Computed values

Task: estimate the PET-MAD-S 1.6 (machine-learned potential) result for In3Ga3AlSb7 in R3m.
Answer: compression modulus 45 GPa

Q: What does r2SCAN give for Tl2Au2Se3S in Amm2 (uniaxial [010] strain of +2.4%)?
A: The near-Fermi-level density of states (DOS, window half-width ≈ 0.2 eV) is 0.041 states/eV per atom, the E_strained − E_unstrained is 1.262 meV/atom and the uniaxial stress (tension positive) is 0.623 GPa.

Q: What does PBEsol give for SrCP2 in R-3m (remark: doubtful)?
A: The static k value is 15.2.

Q: What does r²SCAN+SOC give for PdPtSb2 in P-3m1?
A: The near-Fermi-level density of states (DOS, window half-width ≈ 0.2 eV) is 0.452 states/eV per atom.

Q: What does PBEsol give for Ti4Pt4Ge3Si in Amm2?
A: The computed band gap is 0.88 eV.

Task: estimate the PBEsol result for AlPbO3 in P-31m.
Answer: formation energy from the elements -1.90 eV per atom

Task: estimate the MVS result for BaZrP2O8 in C2/m (in the BaGeP2O8 lattice).
Answer: computed lowest direct bandgap 5.327 eV

Task: estimate the HSE06 result for Ti2InN in P63/mmc.
Answer: computed band gap 0.00 eV
When it is measured, the band gap is 0 eV (Cr2AlC type, a metal, no gap).

Task: estimate the PET-OMAD-S (machine-learned potential) result for delafossite PdCoO2.
Answer: isotropic shear modulus μ (Hill approximation) 86.30 GPa, VRH Young's modulus 229.5 GPa, elastic stiffness coefficient c11 325.8 GPa, elastic stiffness coefficient c12 131.3 GPa, elastic stiffness coefficient c13 146.9 GPa and elastic stiffness coefficient c33 590.4 GPa

Q: What does HSE06+D3(BJ) give for VS2 in R-3m ((0001) in-plane biaxial strain of +1.6%)?
A: The atomic volume is 16.4 Å³ per atom.

Task: estimate the r2SCAN result for KMgCuSe2 in P2/c.
Answer: length of lattice vector a 7.436 Å, b lattice parameter 5.600 Å, cell parameter along the c axis 6.640 Å, crystal density 3.585 g cm⁻³, mean nearest-neighbour distance 2.552 Å and conventional-cell β 107.3 deg

Task: estimate the mBEEF result for MoZnInF6 in P312.
Answer: formation energy from the elements -2.35 eV per atom

Q: What does PET-OMat-S (machine-learned potential) give for InGaAl4P2As4 in Cm?
A: The isotropic shear modulus μ (Hill approximation) is 38.73 GPa, the VRH Young's modulus is 97.34 GPa, the Hill-averaged Poisson ratio is 0.257, the empirically predicted hardness H_V is 5.848 GPa, the longitudinal wave velocity of the polycrystalline aggregate is 5.541 km/s and the v_t (polycrystal) is 3.171 km/s.

Q: What does r²SCAN0 give for SrZnP in C2/m?
A: The computed lowest direct bandgap is 2.021 eV.

Task: estimate the PBEsol result for Cu3Ni3Sn2 in Fmmm (remark: doubtful: the cell and its end members may not have kept one structure).
Answer: energy relative to the composition-weighted average of Ni3Sn and Cu3Sn in their Pm-3m forms -0.996 meV/atom

Q: What does GAM give for CaAgAuIn in F-43m?
A: The atomic volume is 23.1 Å³ per atom.

Task: estimate the rev-vdW-DF2 result for CsIn4Br5 in I4/m (remark: doubtful: it includes the strain energy of another functional's geometry).
Answer: formation energy from the elements -1.06 eV per atom

Q: What does WC give for Ba3SiS4O in R3m (remark: doubtful: it includes the strain energy of another functional's geometry)?
A: The formation energy from the elements is -1.94 eV per atom.

Task: estimate the PBEsol result for ZrVSb in I4/mmm.
Answer: near-Fermi-level density of states (DOS, window half-width ≈ 0.2 eV) 0.634 states/eV per atom, isotropic shear modulus μ (Hill approximation) 50.55 GPa, VRH Young's modulus 135.1 GPa, elastic stiffness coefficient c11 166.0 GPa, elastic stiffness coefficient c12 118.9 GPa and elastic stiffness coefficient c13 112.2 GPa

Task: estimate the r2SCAN result for Hf3Sb in Pm-3n.
Answer: near-Fermi-level density of states (DOS, window half-width ≈ 0.2 eV) 1.111 states/eV per atom

Q: What does r²SCAN+D3(BJ) give for HfSnSe4 in P-1?
A: The near-Fermi-level density of states (DOS, window half-width ≈ 0.4 eV) is 0.216 states/eV per atom and the maximum zone-centre phonon frequency ω_max of the modelled cell is 236.6 cm-1.

Q: What does GW (G0W0 from PBEsol) give for tetragonal scheelite BiVO4 ((001) in-plane biaxial strain of -1%)?
A: The computed band gap is 3.57 eV.

Task: estimate the HSE06 result for LuMoN3 in Cmcm.
Answer: computed band gap 1.45 eV

Task: estimate the r2SCAN result for LaPbSbO6 in P312 (at a pressure of 15 GPa).
Answer: atomic volume 13.5 Å³ per atom